wurtzite AlN [P6_3mc], point defect Pt(Al), charge +2, spin 1/2, about Cs symmetry by PBEsol on HSE06 geometries → net spin on all the Al atoms 0.07 electrons, net spin on all the N atoms 0.56 electrons, net spin on all the Pt atoms 0.38 electrons
hafnium zirconium oxide HfZrO4 [Pc], Al(Hf)-Al(Hf) complex, polar orthorhombic phase, Hf and Zr in alternate (001) planes, charge -1, spin 1/2, about C1 symmetry by HSE (remark: this charge is never the stable one) → net spin on all the Al atoms -0.01 electrons, net spin on all the Hf atoms 0.00 electrons, net spin on all the O atoms 1.02 electrons, net spin on all the Zr atoms -0.01 electrons
N2OSi2 [Cmc2_1], Al(Si)-Al(Si) complex, charge +1, spin 3/2, about C1 symmetry by HSE → net spin on all the Al atoms 0.00 electrons, net spin on all the N atoms 2.80 electrons, net spin on all the O atoms 0.21 electrons, net spin on all the Si atoms -0.01 electrons
alpha-Al2O3 [R-3c], Cl(O)-Zr(Al) complex, charge 0, spin 1, about C1 symmetry by PBEsol on HSE06 geometries (remark: the ground state is unsure) → net spin on all the Al atoms 0.14 electrons, net spin on all the Cl atoms 0.15 electrons, net spin on all the O atoms 0.53 electrons, net spin on all the Zr atoms 1.19 electrons
beta-Ga2O3 [C2/m], Al(Ga)-Be(Ga) complex, charge 0, spin 1/2, on the Ga site with 4 O at a mean 1.84 Å and the Ga site with 6 O at a mean 2.00 Å, about C1 symmetry by HSE → net spin on all the Al atoms 0.00 electrons, net spin on all the Be atoms -0.01 electrons, net spin on all the Ga atoms -0.02 electrons, net spin on all the O atoms 1.02 electrons
wurtzite GaN [P63mc], Al on Ga's site next to interstitial F, charge 0, spin 1/2, about Cs symmetry by HSE (remark: this charge is never the stable one) → net spin on all the Al atoms 0.00 electrons, net spin on all the F atoms 0.08 electrons, net spin on all the Ga atoms -0.01 electrons, net spin on all the N atoms 0.93 electrons
h-BN, Al(B)-B(N) complex, at the measured lattice, charge -1, spin 1/2, about Cs symmetry by HSE → net spin on all the Al atoms 0.12 electrons, net spin on all the B atoms 0.69 electrons, net spin on all the N atoms 0.19 electrons
HfSiO4 [I41/amd], Al on Si's site next to Si on Hf's site, charge -2, spin 1/2, about C1 symmetry by r2SCAN on HSE06 geometries → net spin on all the Al atoms 0.00 electrons, net spin on all the Hf atoms 0.01 electrons, net spin on all the O atoms 0.34 electrons, net spin on all the Si atoms 0.65 electrons
cassiterite (O2Sn), Al(Sn)-Ta(Sn) complex, charge +1, spin 1/2, about Cs symmetry by DD-PBE0 on HSE06 geometries → net spin on all the Al atoms -0.01 electrons, net spin on all the O atoms 1.02 electrons, net spin on all the Sn atoms -0.01 electrons, net spin on all the Ta atoms 0.00 electrons
4H-SiC [P63mc], Al on Si's site next to C on Si's site, 4H polytype, charge 0, spin 1/2, on the quasi-cubic site of Si and the quasi-cubic site of Si, about C1 symmetry by PBEsol on HSE06 geometries → net spin on all the Al atoms 0.03 electrons, net spin on all the C atoms 0.90 electrons, net spin on all the Si atoms 0.07 electrons
C [Fd-3m], Al on C's site next to S on C's site, charge 0, spin 1/2, about Cs symmetry by r2SCAN on HSE06 geometries → net spin on all the Al atoms 0.00 electrons, net spin on all the C atoms 0.69 electrons, net spin on all the S atoms 0.31 electrons